Formula & Space group & System & Theory & Remark & Result \\
\hline
Si vacancy near the interface of pseudomorphic Si$_{0.5}$Ge$_{0.5}$ on Si(001) & - & 7.5 Å into the Si from interface 1, Si coordination 4 & r2SCAN meta-GGA & one site in one model; the same calculation in HSE06 missed its lab check & defect transition level (0/-1) above E$_{V}$ of Si$_{0.5}$Ge$_{0.5}$ 0.04 eV; defect transition level (-1/-2) above E$_{V}$ of Si$_{0.5}$Ge$_{0.5}$ 0.16 eV \\
HfZrO$_{4}$ (HZO) & Pc & substitutional Ta on the Hf site next to substitutional Y on the Hf site (TaHf–YHf), ferroelectric orthorhombic phase with alternating (001) planes of Hf and Zr, q = +1, S = 1/2, near-C1 symmetry & r2SCAN on HSE06 geometries & a lower, rearranged state exists & total hafnium spin population -0.03 electrons; total oxygen spin population 1.04 electrons; total tantalum spin population 0.00 electrons; total yttrium spin population 0.00 electrons; total zirconium spin population -0.02 electrons \\
H interstitial near the Si(111) interface with Si$_{3}$N$_{4}$ & - & d = 3.1 Å from interface 2 into a-Si$_{3}$N$_{4}$, bonding: 2 Si (q = +1), 1 Si (q = -1) & TASK & one site in one model; includes a wider rearrangement of the stack; the H stays a proton, with its electrons on the stack's own atoms; not converged with the cell's size; its depth differs with its charge; the same calculation in HSE06 missed its lab check & effective correlation energy U_eff at charge state 0 -1.29 eV \\
F-terminated Ge(111) with one F per top-layer Ge atom & - & etch step Cl2(g) → Cl (on its neighbour Ge) + Cl (on the site's own Ge), with the surface's Ge-Ge (the named bond) parted (the first reaction of Cl2 near the Ge-Ge back bond of (*Ge)2GeF2; once the site has reacted with 1 F2), 1.25 nm^2 surface supercell & transition-state theory on rev-vdW-DF2//r2SCAN+rVV10 & r2SCAN+rVV10 missed its lab check on barriers; an adsorbed atom starts beneath the surface; another bond may react more easily & log10 r (r in s⁻¹ per free site) from the gas phase at 1 Torr, 25 °C -3.8; log10 r (r in s⁻¹ per free site) from the gas phase at 1 Torr, 250 °C -1.1; log10 r (r in s⁻¹ per free site) from the gas phase at 1 Torr, 600 °C 0.4; log10 of the surface reaction rate constant in s⁻¹ at 25 °C, from the adsorbed state 3.8; log10 of the surface reaction rate constant in s⁻¹ at 250 °C, from the adsorbed state 7.4 \\
hydroxylated (010) surface of β-Ga$_{2}$O$_{3}$ with terminal and bridging OH densities of 5.8 and 5.8 nm⁻², respectively & - & reaction OH* + HCOOH → O2CH* + H2O (surface group's replacement), periodic surface cell, 1.37 nm² & ωB97M-V//r2SCAN+rVV10 & not checked against measurements & ΔE$_{ads}$ before reaction (negative if bound) -1.07 eV; net reaction energy including product desorption, from separated reactants to separated products -0.50 eV; best-site reaction energy including product desorption, from separated reactants to separated products (best of the sites found) -0.60 eV; reaction energy ΔE, separated reactants → adsorbed products (before desorption) -1.10 eV; ΔE$_{des}$ of the gaseous product 0.60 eV \\
Mn at the Σ7 (321)[-111] symmetric tilt grain boundary in bcc Mo & - & substituting for Mo 2.9 Å from the boundary plane, one solute atom per 0.93 nm² & r2SCAN meta-GGA & this method missed its lab check & dopant or impurity segregation energy, bulk Mo substitutional site as zero (negative if trapped) -0.03 eV \\
SiBr$_{3}$I on the Si-terminated (110) surface of Mo$_{5}$Si$_{3}$ & - & - & rev-vdW-DF2 & - & shortest adsorbate-to-substrate I–Mo bond distance 2.81 Å; d(Br–Si) in the adsorbate 2.23 Å; d(Si–I) in the adsorbate 2.67 Å \\
zinc-blende GaP & F-43m & Nb on Ga's site, charge +2, atom: P with 1 Nb at 2.39 Å and 3 Ga at 2.43 Å, 2.4 Å from the defect & PBEsol ΔSCF on r2SCAN geometries & such values missed their lab check, which had only other elements; one k-point can split like atoms by about 0.3 eV; less sure, as charge may have moved towards the hole & P 2p binding energy shift with respect to the pristine bulk 0.55 eV \\
splitting of chemisorbed AlHCl$_{2}$ into adsorbed AlHCl and a chlorine adatom on Al-terminated NiAl(100) & - & - & harmonic transition-state theory on optB88-vdW//rev-vdW-DF2 & the same calculation in rev-vdW-DF2 missed its lab check on barriers & log10 k$_{f}$(200 °C) in s⁻¹ 9.8; log10 k$_{f}$(300 °C) in s⁻¹ 10.4; log10 k$_{f}$(400 °C) in s⁻¹ 10.8; 300 °C reverse rate constant per site at unit coverages, log10(k/s⁻¹) 8.1; common logarithm of the reaction probability per molecule striking the surface from the gas at 300 °C 0.0 \\
pristine GaAs(110) & - & surface As atom (bonded to 3 Ga, and to F of the adsorbate; 0.4 Å below the adsorbate-free surface's top heavy atom) beside reacted F2 (split into F (on As) and F (on Ga)), surface coverage 0.74 nm⁻² & HSE06 ΔSCF on r2SCAN+rVV10 geometries & its lab check passed, but had no case like this; its calibration, in a metal, may not carry over; other products may be lower & BE(As 3d5/2) relative to E$_{vac}$ of the surface prior to adsorption (single-line experimental calibration) 47.14 eV \\
amorphous Ga-Zn oxide (Ga:Zn = 1:5) & - & O atom (bonded to 4 Zn; to 5 Zn without the defect; 3.16 Å from the defect) at an O vacancy (charge +2; the missing O was bonded to 1 Ga and 2 Zn; nearest metals Ga at 2.4 Å, Zn at 2.7 Å, Zn at 2.7 Å, Zn at 2.7 Å and Zn at 2.8 Å) & r2SCAN meta-GGA & not checked against measurements; a learned potential made the glass; without the cell's charged background, about 0.2 eV higher per unit of positive charge; with the core hole its sign may differ & O 1s binding energy shift in the initial-state approximation, relative to the O mean in the pristine film -0.39 eV; initial-state oxygen 1s core-electron binding energy minus that of the same atom without the defect 0.10 eV \\
cubic scandium oxide & - & substitutional Al on the Sc site next to substitutional Zr on the Sc site (AlSc–ZrSc), q = -1, Sc sites with Sc–O = 2.12 Å (×6) and Sc–O = 2.08–2.16 Å (×6), respectively & r2SCAN meta-GGA & such values missed their lab check, which had only other elements & Sc 2p initial-state CLS (binding-energy scale, perfect-crystal reference) of one atom at a distance of 2.8 Å from the defect centre -0.12 eV; Sc 2p initial-state CLS (binding-energy scale, perfect-crystal reference) of one atom at a distance of 3.2 Å from the defect centre -0.77 eV; Sc 2p initial-state CLS (binding-energy scale, perfect-crystal reference) of one atom at a distance of 3.9 Å from the defect centre -0.46 eV; mean initial-state Sc 2p binding energy shift of 2 atoms at 4.2 Å from the defect centre, relative to the pristine crystal -0.15 eV; Sc 2p initial-state CLS (binding-energy scale, perfect-crystal reference) of one atom at a distance of 4.6 Å from the defect centre -0.74 eV; Sc 2p initial-state CLS (binding-energy scale, perfect-crystal reference) of one atom at a distance of 4.7 Å from the defect centre -0.17 eV \\